vdW-DF gives a (110)-oriented Sc3RhCo2 surface (No. 123) (8.8 Å thick) a near-Fermi-level density of states (DOS, window half-width ≈ 0.2 eV) of 0.891 states/eV per atom, a near-EF spin polarization of -19.40 % and a maximum atom-resolved spin moment of 0.453 Bohr magnetons.

TASK predicts that Bi3SbS2Te4 (No. 6) has an effective mass of electrons of 0.28 m_e.

r²SCAN gives SrIrGe3 (No. 42) an atomic volume of 20 Å3/atom.

BLYP gives the (110) surface of RhNiZn2 (Fm-3m) (8.2 Å film) a near-Fermi-level density of states (DOS, window half-width ≈ 0.2 eV) of 0.508 states/eV per atom.